Calculated properties

Within DD-RSH-CAM, Cl vacancy in CdC4N2H4Cl2 in C2/m (remark: further charges may be stable) is found to have a donor level (0/+1) above E<sub>v</sub> of 4.57 eV, a donor level (0/+1) below E<sub>c</sub> of 1.16 eV, an acceptor level (−1/0) above E<sub>v</sub> of 4.85 eV and an acceptor level (−1/0) below E<sub>c</sub> of 0.88 eV.
Substitutional N on the O site (NO) in Mg<sub>2</sub>SiO<sub>4</sub> in Cmc2<sub>1</sub> (Wyckoff site 4a, x = 0, y = 0.01, z = 0.25) was studied in r2SCAN with HSE06 band edges (remark: further charges may be stable), where its acceptor level (−1/0) above E<sub>v</sub> equals 2.54 eV and its acceptor level (−1/0) below E<sub>c</sub> equals 4.21 eV.
Within DFT-HSE06, a S antisite on the In site (SIn) in In<sub>2</sub>GeS<sub>4</sub> in Pnma (Wyckoff site 4c, atomic coordinates 0.07, 0.25, 0.1) is found to have a transition level (−1/+1) above E<sub>v</sub> of 0.56 eV and a transition level (−1/+1) below E<sub>c</sub> of 0.74 eV.
A Se antisite on the Zn site (SeZn) in ordered ZnSe<sub>0.8</sub>S<sub>0.2</sub> in R3m (Wyckoff site 3a, x = 0, y = 0, z = 0.6) was studied in DFT-HSE06, where its double donor level (+1/+2) above E<sub>v</sub> equals 0.17 eV, its double donor level (+1/+2) below E<sub>c</sub> equals 2.28 eV, its donor level (0/+1) above E<sub>v</sub> equals 0.55 eV, its donor level (0/+1) below E<sub>c</sub> equals 1.90 eV, its transition level (−2/0) above E<sub>v</sub> equals 1.88 eV and its transition level (−2/0) below E<sub>c</sub> equals 0.57 eV.
Interstitial Fe in wurtzite AlN in P63mc was studied in r2SCAN with HSE06 band edges, where its acceptor level (−1/0) above E<sub>v</sub> equals 5.51 eV and its acceptor level (−1/0) below E<sub>c</sub> equals 0.08 eV.
Within DFT-HSE06, Mg on Sc's site in half-Heusler ScAuSn in F-43m is found to have an acceptor level (−1/0) above E<sub>v</sub> of 0.03 eV and an acceptor level (−1/0) below E<sub>c</sub> of 0.28 eV.
Within DFT-HSE06, the Te vacancy (VTe) in CdZn<sub>2</sub>Te<sub>3</sub> in Cc (Wyckoff site 4a, x = 0.13, y = 0.26, z = 0.87) (remark: further charges may be stable) is found to have a transition level (0/+2) above E<sub>v</sub> of 0.91 eV, a transition level (0/+2) below E<sub>c</sub> of 1.10 eV, a transition level (−2/0) above E<sub>v</sub> of 1.65 eV and a transition level (−2/0) below E<sub>c</sub> of 0.37 eV.
The Ag vacancy (Vac<sub>Ag</sub>) in Ag<sub>2</sub>VO<sub>2</sub>(AsO<sub>4</sub>) in P-1 (crystallographic site 2i, (x, y, z) = (0.11, 0.39, 0.21)) was studied in r2SCAN with HSE06 band edges (remark: further charges may be stable), where its acceptor level (−1/0) above E<sub>v</sub> equals 0.85 eV and its acceptor level (−1/0) below E<sub>c</sub> equals 2.06 eV.
Substitutional Zn on the Ga site (ZnGa) in GaSb was studied in DFT-HSE06, where its acceptor level (−1/0) above E<sub>v</sub> equals 0.02 eV and its acceptor level (−1/0) below E<sub>c</sub> equals 0.86 eV. Experiment gives GaSb (F-43m) a defect level above the valence band of 0.024 eV (for Zn, acceptor) and a defect level above the valence band of 0.037 eV (for Zn, acceptor).
S vacancy in Dy2ZnS4 in Pnma (site 8d at 0.17 0.52 0.25) was studied in r2SCAN with HSE06 band edges (remark: further charges may be stable; 4f levels left out), where its transition level (0/+2) above E<sub>v</sub> equals 1.99 eV and its transition level (0/+2) below E<sub>c</sub> equals 1.33 eV.
Within DFT-HSE06, substitutional N on the O site (NO) in RbMoO<sub>3</sub>(IO<sub>3</sub>) in Pna2<sub>1</sub> (Wyckoff site 4a, x = 0.06, y = 0.52, z = 0.97) (remark: further charges may be stable) is found to have a transition level (−1/+3) above E<sub>v</sub> of 1.98 eV and a transition level (−1/+3) below E<sub>c</sub> of 1.78 eV.
Al on Si's site in Ag2CdSiTeSe3 in Cm was studied in r2SCAN+rVV10 with HSE06 band edges, where its acceptor level (−1/0) above E<sub>v</sub> equals 0.05 eV and its acceptor level (−1/0) below E<sub>c</sub> equals 1.16 eV.